DFT results

Calculations on an isolated sheet of strontium dithionate (SrS2O6) (#146) (3L) with PBEsol+D3(BJ) yield an ionization potential (IP) of 7.98 eV.
Calculations on the (100) surface of Si (C2/m) (12.0 Å film, hydrogen-capped) with DFT-r2SCAN yield an ionization potential (IP) of 4.84 eV.
With HSEsol, we obtain for an isolated sheet of Hf1 Pt1 Se6 Sn1 an ionization potential (IP) of 6.31 eV.
Calculations on the (11-20) Bi1 Ge1 Na1 Te3 surface (#156) (6.5 Å slab) with HISS yield an ionization potential (IP) of 5.09 eV.
With DFT (LDA), we obtain for the (100) Al3 As2 Sb1 surface (#31) (12.4 Å slab) an ionization potential (IP) of 5.26 eV.
Calculations on a sheet of Sb2SSe2 (R-3m) (1 layer) with r2SCAN+D4 yield an ionization potential (IP) of 5.57 eV.
With DFT-HSE06, we obtain for the (100) Hg2 Mg1 Te5 Zn2 surface (#44) (8.9 Å slab) an ionization potential (IP) of 5.54 eV.
Calculations on the (010) Nb1 O5 V1 surface (#11) (9.2 Å slab) with OFR2 yield an ionization potential (IP) of 6.48 eV.
With r2SCAN-L, we obtain for the (100) face of cesium tetrafluoroarsenite (CsAsF4) (#5) (19.0 Å slab) an ionization potential (IP) of 6.76 eV.
Experimentally, InP (phase not stated) has an ionisation energy of 5.69 eV (photothreshold). Calculations on the (001) face of indium monophosphide (InP) (#136) (14.6 Å slab) with DFT-PBEsol yield an ionization potential (IP) of 5.13 eV.
Calculations on the (100) face of antimony oxysulfide (Sb2OS2) (#36) (5.8 Å slab) with HISS+SOC (remark: doubtful: the cells may differ in a second way, such as a distortion that only some of them made, so their differences needn't come from the stated change) yield an ionization potential (IP) of 5.91 eV.
With DFT-HSE06, we obtain for the (001) face of silver nickel oxide (AgNiO2) (#15) (9.9 Å slab) an ionization potential (IP) of 5.71 eV.
With r2SCAN-L, we obtain for the (001) Ga1 H2 K1 surface (#63) (13.5 Å slab) an ionization potential (IP) of 2.77 eV.
With DFT-PBEsol, we obtain for the (010) surface of InAl2P2As (Cm) (10.0 Å film) an ionization potential (IP) of 5.48 eV.
With DFT-r2SCAN, we obtain for a (11-20) surface slab of radium oxide (RaO) (with a thickness of about 12 Å) an ionization potential (IP) of 2.02 eV.
With DFT-HSE06, we obtain for the (110) surface of MgCdTe2 (Pmc21) (15.8 Å film) an ionization potential (IP) of 6.07 eV.
With r2SCAN+D3(BJ), we obtain for the (100) Cd1 Cs2 Ge1 Te4 surface (#121) (4.5 Å slab) an ionization potential (IP) of 5.22 eV.
With HISS, we obtain for the (11-20) As1 Ca1 H1 Zn1 surface (#166) (6.1 Å slab) an ionization potential (IP) of 4.81 eV.
Calculations on a sheet of ZrS3 (P21/m) (2 layers) with HSE06+D3 yield an ionization potential (IP) of 6.58 eV.
With DFT-PBEsol, we obtain for the (010) surface of BaAgBiSe3 (P21/m) (4.3 Å film) an ionization potential (IP) of 4.78 eV.
With HSE06+D3, we obtain for an isolated sheet of As1 Co1 O4 (#12) (2L) an ionization potential (IP) of 9.51 eV.
With DFT-r2SCAN, we obtain for the (10-10) surface of GaAl2P3 (P31m) (17.3 Å film) an ionization potential (IP) of 5.78 eV.
Calculations on the (001) F4 Li1 Mn1 surface (#14) (13.1 Å slab) with DFT-HSE06 yield an ionization potential (IP) of 8.77 eV.
Calculations on the (110) Cu1 S3 Sc1 Sn1 surface (#36) (10.8 Å slab) with HSE12 yield an ionization potential (IP) of 5.79 eV.